{"compound": "monoclinic hafnium oxide", "space_group": "#14", "system": "H interstitial defect paired with Nb incorporated on the Hf sublattice, total magnetic moment 1 μB for q = +1 and 0 μB for q = 0, metastable configuration at q = +1", "method": "r2SCAN", "total mass-weighted distortion ΔQ (+1/0) [amu^½ Å]": 4.80, "largest single-atom relaxation between charge states +1 and 0 [Å]": 1.10}
{"compound": "the aqueous reaction CH3C(O)OOH + GeF(OH)(GeH3)2 → CH3COOH + GeF(OH)(GeH3)(OGeH3)", "system": "undissociated molecules at 1 mol/L in pure water, no explicit solvent", "method": "PBE0-D3(BJ)/SMD//B3LYP-D4", "remark": "checked against only a few measurements", "reaction Gibbs energy ΔrG at 25 °C [kJ/mol]": -360.4}
{"compound": "Q³ α-cristobalite SiO2(101) surface (4.9 SiOH nm⁻²)", "system": "band of the bend of SH bonded to Mo (one mode per cell) at the reacting site after the step O-MoCl4* + H2S → O-MoCl3(SH)* + HCl (earlier: MoCl5 binds at O-H and loses Cl as HCl), cell area 1.6 nm²", "method": "r2SCAN+rVV10", "remark": "not checked against measurements; the product may have lower forms", "IR intensity per cell with the field normal to the surface [km/mol]": 1.1}
{"compound": "vacancy-compensated, anion-doped Pca2₁ HfO2 with N on 3.12% of anion sites and 1.56% of O sites empty", "system": "(111) film, +2% biaxial strain, Hf32O61N2 supercell, uniform switching with polar and spacer layers exchanging roles", "method": "PBEsol", "remark": "the same calculation in r2SCAN+rVV10 missed its lab check; another path to the same state is lower; real films switch at far lower fields", "Ec,int from the path's maximum slope, forward direction [MV/cm]": 15.0, "ideal coercive field from the steepest point of the switching energy profile, backward [MV/cm]": 13.2}
{"compound": "bare Cu2O(111)", "system": "etch step SF4(g) → F (on 1 Cu) + SF3 (on 1 O), with the surface's Cu-Cu, Cu-Cu, Cu-Cu, Cu-Cu and Cu-Cu formed, and Cu-Cu, Cu-Cu, Cu-Cu, Cu-Cu and Cu-Cu parted (SF4 breaking its S-F bond), 1.24 nm² cell", "method": "RPBE//r2SCAN+rVV10", "remark": "not checked against measurements; the reference surface relaxed to a lower form; the surface is metastable, as it has a lower form", "E_ads of the reactant (negative if bound) [eV]": -0.02, "reaction energy ΔEr (product relative to isolated reactants) [eV]": -0.11}
{"compound": "M-phase (P21/c) ZrO2 (111) film with 6 layers of metal ions and vacuum on both sides", "system": "clean film with 2 Y on the Zr sublattice and 1 O vacancy per cell (A = 49 Å²), Y in the cation layer nearest the vacuum", "method": "PBEsol on r2SCAN+rVV10 geometries", "remark": "not checked against measurements", "solution energy relative to bixbyite Y2O3 and monoclinic ZrO2 [eV per Y]": -0.158, "change in E_vac(dopant side) − E_vac(far side) due to doping [eV]": -0.27}
{"compound": "diffusion of Si toward the bulk at the stepped Mo(321) surface", "system": "1.8 Si atoms/nm² coverage, out of the favoured surface site into the favoured site 2.15 to 4.3 Å below the surface", "method": "r2SCAN+rVV10 on rescaled rev-vdW-DF2 geometries", "remark": "not checked against measurements; a whole plane shifted sideways, so it may depend on the slab's size; a lower route may have been missed; the saddle leads to a state with a displaced host atom", "overall electronic energy barrier (w/o ZPVE) [eV]": 7.20}
{"compound": "γ-InSe (R3m) with Cd on 2% of the In sites (3.4×10²⁰ cm⁻³)", "system": "bulk layered crystal, periodic array of neutral dopants, site beside 3 Se and 1 In (in its layer's upper half, along z), at the undoped r2SCAN+rVV10 lattice, site symmetry 3m, no spin-orbit coupling", "method": "LAK on r2SCAN+rVV10 geometries", "remark": "not checked against measurements; another form is close in energy, and other methods may prefer it", "doping-induced valence band edge shift (aligned at the host cores) [eV]": 0.054, "valence-band-edge spectral weight after doping [%]": 97, "cadmium character of the valence band edge [%]": 1.5, "ΔE_CBM (doped minus undoped, host cores aligned) [eV]": 0.040, "unfolded spectral weight of the conduction band minimum [%]": 99, "Cd-projected weight of the conduction-band edge [%]": 0.5}
{"compound": "SiMe3Cl adsorbed on bare Ni(100)", "system": "coverage 1.04 per nm², intact", "method": "rev-vdW-DF2", "remark": "the same calculation in r2SCAN+rVV10 missed its lab check; at best metastable, as a reacted form is lower in r2SCAN+rVV10", "E_ads (negative for stable adsorption) [eV]": -0.67}
{"compound": "pristine bixbyite Y2O3(111) surface", "system": "reaction YCl3* + pyridine(g) → YCl3(py)* (py = pyridine) at a top Y atom (originally bonded to 5 O), 1.94 nm² surface cell", "method": "rev-vdW-DF2//r2SCAN+rVV10", "remark": "not checked against measurements; a state may be metastable", "ΔE_rxn for the ligand-uptake step [eV]": -0.44}
{"compound": "zinc-blende ZnS", "space_group": "F-43m", "system": "P on S's site, net spin 1 μB at charge 0 and 0 μB at charge -1", "measured": "ZnS (phase not stated): defect level above the valence band = 550 meV, or 0.55 eV (for P, acceptor)", "method": "DD-r2SCAN", "(0/-) level relative to the valence band maximum [eV]": 1.07, "(0/-) level's depth below the conduction band minimum [eV]": 2.87}
{"compound": "bixbyite indium oxide", "space_group": "#206", "system": "Na interstitial defect, charge state +1, free-carrier scattering neglected, defect concentration 1 × 10²⁰ cm⁻³", "method": "PBEsol (partly with r2SCAN force constants) + T-matrix and Boltzmann transport", "remark": "the same calculation in r2SCAN missed its lab check on dopants that give free carriers; the defect's scattering is probably a little low", "phonon thermal conductivity at 200 K [W/mK]": 19.1, "phonon thermal conductivity at 400 K [W/mK]": 8.61, "phonon thermal conductivity at 600 K [W/mK]": 5.82}
{"compound": "N3Nb4", "space_group": "#139", "system": "Na diffusing by the vacancy mechanism, Nb sublattice, paired with V_Nb, rich limits at the elemental references or the onset of spontaneous vacancy formation, other compounds not considered", "method": "optB86b-vdW on r2SCAN geometries", "remark": "the same calculation in r2SCAN missed its lab check; diffusion in real samples may be far faster", "activation energy of diffusion with equilibrium vacancies, Nb-rich [eV]": 5.50, "activation energy of diffusion with equilibrium vacancies, N-rich [eV]": 3.49}
{"compound": "IrO2", "space_group": "P42/mnm", "system": "(110) surface, rutile-type structure, 15.9 Å slab, relaxed in the 1×1 cell, cut between atomic planes 0.74 Å apart, with O outermost on both sides, for the O atom 1.15 Å below the outermost atom", "method": "r2SCAN", "remark": "may be of another magnetic state", "outward relaxation relative to the bulk-terminated position [Å]": 0.04, "lateral atomic relaxation from the bulk-truncated position [Å]": 0.00, "q_Bader [e]": -0.92, "d_min(O-Ir) [Å]": 1.959}
{"compound": "dissociation step AlH(CH3)2(a) → AlH(CH3)(a) + CH3(a) on the Al-terminated Al3Ta(110) slab with extra Al preadsorbed at an areal density of 17.2 nm⁻²", "system": "surface cell area 1.4 nm²", "method": "harmonic transition-state theory on rev-vdW-DF2", "remark": "this method missed its lab check on clean surfaces' barriers; the barrier may be too high, as the path starts above the reactants' lowest state", "200 °C forward rate constant, log10(k/s⁻¹)": 8.1, "300 °C forward rate constant, log10(k/s⁻¹)": 8.7, "400 °C forward rate constant, log10(k/s⁻¹)": 9.2, "log10 of the reactive sticking probability at 300 °C": 0.0}
{"compound": "interstitial H near the interface of Si2N2O on Si(001)", "system": "0.1 Å into the amorphous Si2N2O from interface 2, bonded to 1 N at charge +1, bonded to 1 Si at charge -1", "method": "TASK", "remark": "one site in one model; a metastable level in HSE06; its depth differs with its charge; the same calculation in HSE06 missed its lab check", "thermodynamic transition level ε(0/-1) relative to the Si valence band maximum [eV]": 0.13}